Calculated properties

rhombohedral GaAlAs2 (No. 166); HSE06; theoretical energy band gap: 0.00 eV
trigonal SnSeTe (No. 164), on the lattice of PtSeTe; optB88-vdW; electronic DOS in a window of about ±0.2 eV centered on the Fermi energy: 0.449 states/eV per atom
trigonal BaRhAsO6 (No. 149); SOGGA; volume: 14.1 Å³/atom
rhombohedral CaPdGaGe (No. 160); PET-MAD-S 1.6 (machine-learned potential); volume: 20.7 Å³/atom
Ag3UO4 (I4/mmm); r2SCAN+SOC (remark: doubtful); electronic DOS in a window of about ±0.2 eV centered on the Fermi energy: 0.293 states/eV per atom
La2IrTe (R-3m); optB88-vdW; softest optical mode frequency at q = 0 (negative if unstable): 70.71 1/cm
tetragonal AuCuIn2Te4 (No. 121); PET-OMAD-S+D3(BJ) (machine-learned potential); VRH shear modulus G: 13.62 GPa; VRH Young's modulus: 37.77 GPa; elastic stiffness c11: 65.75 GPa; elastic stiffness c12: 51.79 GPa; elastic stiffness c13: 48.90 GPa; elastic stiffness c33: 66.92 GPa
BaSr2CaO4 (Cmmm); HSE06; ΔEf: -2.72 eV atom⁻¹